Simulation summary

With RPBE on r²SCAN geometries, we obtain for the recoil ejection of H2O from the surface of hydroxylated monoclinic HfO2(-111) surface carrying 2.3 terminal and 2.3 bridging OH per nm², modified by 0.8 added HCl per nm² (H2O launched as a whole along the outward normal, its O having 1 bond to surface Hf and lying 0.59 Å below the outermost atom, 1.31 nm² surface cell, T = 0 K) (remark: not checked against measurements) a frozen-atom removal energy (to take neutral H2O far away with every atom frozen) of 1.17 eV.
Calculations on the recoil ejection of Cl from the surface of initially clean Cu(110) with 5.6 Cl atoms added per nm² (outermost Cl atom with 2 Cl-Cu bonds to the surface, recoil along the outward surface normal, 0.72 nm² cell, 0 K) with PBEsol on r²SCAN geometries (remark: the same calculation in r2SCAN missed its lab check on differences between elements' cohesive energies) yield a frozen-atom removal energy (to take neutral Cl far away with every atom frozen) of 3.85 eV.
Calculations on the recoil ejection of Mo from the surface of initially clean Mo(110) with 4.8 S atoms added per nm² (Mo kicked along the outward surface normal, bonded to the surface by 10 Mo-Mo and 1 Mo-S bonds, 1.83 Å beneath the topmost atom, 0.84 nm² supercell, T = 0 K) with r²SCAN (remark: this method missed its lab check on differences between elements' cohesive energies) yield a frozen-atom removal energy (to take neutral Mo far away with every atom frozen) of 7.12 eV.
With PBEsol on r²SCAN geometries, we obtain for the recoil ejection of H from the surface of p(2×2)-reconstructed Si(100) slab (initially adsorbate-free, tilted dimers) with HF added at an areal density of 6.8 nm⁻² (H bonded to 1 surface Si atom and 1.88 Å lower than the highest atom, initial velocity along the outward normal, 1.18 nm² supercell, T = 0 K) (remark: the same calculation in r2SCAN missed its lab check on differences between elements' cohesive energies) a frozen-atom removal energy (to take neutral H far away with every atom frozen) of 3.52 eV.
Calculations on the recoil ejection of AlF from the surface of rearranged form of amorphous Al2O3 with F, then modified (O replaced by 2 F: 1.8 per nm²) (outward normal recoil of the whole AlF group, 1 Al-O and 3 Al-F bonds to the surface, Al 1.46 Å below the highest atom, 1.11 nm² cell at 0 K) with r²SCAN+rVV10 on r²SCAN geometries (remark: not checked against measurements; a learned potential made the glass) yield a frozen-atom removal energy (to take neutral AlF far away with every atom frozen) of 12.69 eV.
Calculations on the recoil ejection of AlCl2 from the surface of initially clean Al(110) with 8.9 Cl atoms added per nm² (AlCl2 with 2 Al-Cl bonds to the surface given a translational kick straight out along the normal, its Al starting 1.66 Å under the highest atom, in a 0.90 nm² cell at 0 K) with PBEsol on r²SCAN geometries (remark: the same calculation in r2SCAN missed its lab check on differences between elements' cohesive energies) yield a frozen-atom removal energy (to take neutral AlCl2 far away with every atom frozen) of 3.79 eV.